Q: What does HSE06+D3(BJ) give for an extra oxygen atom in an interstitial position near the boundary between HfO2 (amorphous) and WSe2 (monolayer) (6.8 Å from interface 2 in a-HfO2, coordinated by 2 Hf and 1 O in the 0 charge state and by 3 Hf in the -2 charge state) (remark: one site in one model; one charge is only metastable; its depth differs with its charge; this method missed its lab check)?
A: The energy separation from the monolayer WSe2 VBM up to the (0/-2) transition level is -0.25 eV, the (0/-2) transition level below the conduction band minimum of monolayer WSe2 is 2.00 eV, the ε(0/-2) − E_VBM, a-HfO2 is 2.06 eV and the energy from the 0/-2 transition level up to the amorphous HfO2 CBM is 3.49 eV.